DFT results

Crystal & Case & Theory & Remark & Result \\
\hline
HF$_{2}$⁻-mediated Ge–O cleavage of Ge(OH)$_{2}$F-OSiH$_{3}$, a cluster model of oxidized SiGe, in aqueous solution & associative pathway, 3 additional explicit waters, etchant concentration 1 mol/L & r2SCAN-D4/SMD//B3LYP-D4 & this method missed its lab check; in ωB97M-V/SMD it lies below a neighboring minimum, so is no barrier from that side & Gibbs energy ΔG of transition state 3 (hydrogen transfer step) with respect to infinitely separated reactants at 25 °C -24.9 kJ mol⁻¹ \\
CH$_{3}$C/NiSi(111), Ni/Si-terminated surface & surface cell area 1.16 nm² & rev-vdW-DF2 & the surface itself rearranges; at best metastable in rev-vdW-DF2; a forced packing, past saturation & surface work function at 11.2 adsorbates/nm² 3.58 eV; adsorbate Bader charge, averaged over the adlayer, at 11.2 adsorbates/nm² -1.49 e \\
SiOCH, modeled as methylated amorphous SiO$_{2}$ with 2.8 Si-CH$_{3}$ and 1.4 OH per nm² & reaction [C5H8O2]H* + RuO4 → [C5H8O2]ORuO2(OH)* at a full inhibitor layer of pivalic acid (bound by tBuCOOH + OH* → C5H9O2* + H2O; 0.7 per nm²), 1.45 nm² surface unit cell, gas-phase pressure of 10 Pa & transition-state theory on HSE06-D3(BJ)//r2SCAN+rVV10 & not checked against measurements; one patch of a glass that a learned potential made; the slab may have a lower form; with estimated vibrations & Arrhenius activation energy of the reaction from the adsorbed state at 250 °C 1.08 eV; decadic logarithm of the rate coefficient in s⁻¹ for reaction out of the adsorbed state at 250 °C 1.2; log10(k$_{rev}$/s⁻¹) at 250 °C -10.9; lg of the reactive collision probability at the surface at 250 °C -8.7 \\
near-interface Sn_Ga plus H in an a-Al$_{2}$O$_{3}$/a-InGaZnO$_{4}$ stack & distance from interface 1 into the amorphous InGaZnO$_{4}$: 0.6 Å & DFT-HSE06 & one site in one model; not checked against measurements & reaction energy for defect passivation using H$_{2}$ molecules as source or sink of atoms, Fermi level at the middle of the amorphous InGaZnO$_{4}$ band gap (exothermic negative) -1.98 eV \\